LDA on r²SCAN+rVV10 geometries gives a substrate-free brookite-type TiO₂ film ((210) orientation, 2 cation layers) (indexed with a = 9.2 Å, b = 5.4 Å, c = 5.1 Å, no adsorbates) (remark: not checked against measurements; these methods wrongly put other TiO2 phases below rutile) a ΔE vs. bulk rutile (P42/mnm) of 459.7 meV per cation and a relative energy of the corresponding bulk phase (bulk rutile, P42/mnm, taken as zero) of -31.7 meV per cation.